DFT results

According to HSE06, zinc metagermanate ilmenite (+0.75% shear strain between [0001] and [1-100]) has a m_e* of 0.27 m0.

According to LDA, ordered Cd0.5Zn0.5Se [No. 26] has a m_e* of 0.06 m0.